Computed values

formula, symmetry, case, functional, remark, result
Si adatom on Mo/Si-terminated A15 Mo3Si(100), -, "ideal cut, lowest-energy termination", DFT-PBEsol, not checked against measurements, "E_form^eff (T = 300 °C, vs. bulk crystal at exact stoichiometry) 0.76 eV"
surface-bound Mo(c-C(CHCH₃)CHCHCHCHCH) on Mo (321), -, -, RPBE//rev-vdW-DF2, the same calculation in rev-vdW-DF2 missed its lab check, formation energy w.r.t. Mo(s) + CH₄(g) + H₂(g) 7.98 eV
Si₂H₆* dissociation to SiH₃SiH₂* + H* over the hexagonal MoSi₂(101̄1) surface with Si termination, -, -, harmonic transition-state theory on optB88-vdW//rev-vdW-DF2, the same calculation in rev-vdW-DF2 missed its lab check on barriers; the saddle is mainly another motion than the bond's breaking, log10 of the forward rate constant in s⁻¹ at 200 °C 9.3; log10 of the forward rate constant in s⁻¹ at 300 °C 9.7; log10 of the forward rate constant in s⁻¹ at 400 °C 10.1; log10 of the reaction probability per incident gas molecule at 300 °C -1.4
"wurtzite Al₀.₆₇Sc₀.₃₃N doped with O (6.25% of anion sites), charge-compensated by cation vacancies (2.08% of cation sites)", -, "stress-free, one quasi-random Al31Sc16N45O3 cell", DFT-r2SCAN, -, "κ_⊥ (static, perpendicular to c, fixed strain) 9.27; static dielectric constant parallel to c at constant strain, ε_∥^S 12.64"
rock salt YTe, -, r2SCAN structure, LAK + Boltzmann transport with a constant mean free path, "the same calculation in r2SCAN missed its lab check; without dispersion, so weakly bound layers or chains may lie too far apart; the lattice has imaginary phonons at 295 K in one or more functionals", "ordinary R_H (295 K, B → 0) -2.90 ×10⁻¹⁰ m³/C"
non-crystalline In–Ga–Zn oxide with [In]:[Ga]:[Zn] = 4:2:3, -, "O atom (bonded to 2 In, 1 Ga and 1 Zn; 3.73 Å from the defect) at an O vacancy holding two H (charge 0; as two H on metals; the missing O was bonded to 3 In; nearest metals In at 2.0 Å, In at 2.2 Å, In at 2.3 Å, Ga at 3.0 Å and Zn at 3.1 Å)", DFT-r2SCAN, not checked against measurements; a learned potential made the glass; with the core hole its sign may differ, initial-state O 1s core-level shift (CLS) from the mean O binding energy in the defect-free film 0.32 eV; initial-state O 1s core-level binding energy shift relative to the same atom in the defect-free structure 0.03 eV
6-atom W cluster on α-cristobalite SiO₂(101) with 4.9 Cl per 100 Å², -, "lowest form found, unreacted with the surface", r2SCAN+rVV10, this method missed its lab check; rests on an intact structure that is metastable against reacting with the surface, "island binding energy per atom with respect to well-separated adatoms (> 0 if bound) 4.15 eV; binding energy of one atom to the rest of the adsorbed cluster, relative to an isolated adatom (positive if bound) 5.78 eV; E/atom above the bulk metal 3.87 eV; E_b = (E_slab + n E_atom − E_cluster/slab)/n 4.48 eV; dissociation energy into adsorbed 4-atom and 2-atom clusters 7.12 eV; dissociation energy into adsorbed 3-atom and 3-atom clusters 8.76 eV"
"H-passivated Ge₀.₈₇₅Sn₀.₁₂₅(001)-2×1, except at the reaction site, pseudomorphic to Ge with −1.9% in-plane strain", -, "reaction Ge2H6(g) → GeH3* + GeH3* (dissociative adsorption) at the two atoms of one dimer (bare Ge and bare Ge), 2.56 nm² cell", transition-state theory on r2SCAN+rVV10, this method missed its lab check on barriers; one random arrangement of the alloy, "log₁₀ of the rate of crossing the barrier from the gas, per free site, in s⁻¹, at p = 1 Torr and T = 300 °C 0.1; log₁₀ of the rate of crossing the barrier from the gas, per free site, in s⁻¹, at p = 1 Torr and T = 400 °C 0.3; log₁₀ of the rate of crossing the barrier from the gas, per free site, in s⁻¹, at p = 1 Torr and T = 500 °C 0.4; log10 of the rate constant in s⁻¹ from the adsorbed state at 300 °C 6.8; log10 of the rate constant in s⁻¹ from the adsorbed state at 400 °C 7.6; log10 of the rate constant in s⁻¹ from the adsorbed state at 500 °C 8.2"
wurtzite AlN with Be on 2.08% of the cation sites and O on 2.08% of the anion sites, -, "stress-free, one quasi-random Al47BeN47O cell", DFT-PBEsol, the same calculation in HSE06 missed its lab check, calculated band gap E_g (counting any defect levels) 4.1 eV
InGaZnO₄, P2/m, "Ir(Ga), Ga and Zn ordered in rows, charge +1, spin 1/2, about Cs symmetry, nucleus: Ga with 5 O at 1.85 to 2.20 Å, 3.43 Å from the atom with the most spin, mean of 2 alike", PBEsol on HSE06 geometries, -, ⁶⁹Ga quadrupolar coupling constant C_Q -13.0 MHz; spin density integrated over the atom's Voronoi cell 0.014 electrons
magnesium–calcium neutral-atom pair in isolation, -, "lowest electronic state found, the interaction energy over the bare nuclei's repulsion", scalar-relativistic r2SCAN, not checked against measurements, screening function at an interatomic distance of 0.125 Å 0.431; screening function at an interatomic distance of 0.15 Å 0.377; screening function at an interatomic distance of 0.2 Å 0.290; screening function at an interatomic distance of 0.25 Å 0.227; screening function at an interatomic distance of 0.3 Å 0.184; screening function at an interatomic distance of 0.35 Å 0.154
"Si₀.₅Ge₀.₅(100) with OH on each dimer's Si and H on its Ge, on alternate sides of the row, with adsorbed HBr", -, "coverage 0.82 per nm², intact", rev-vdW-DF2//r2SCAN+rVV10, not checked against measurements; one random arrangement of the alloy, adsorption energy (negative if bound) -0.45 eV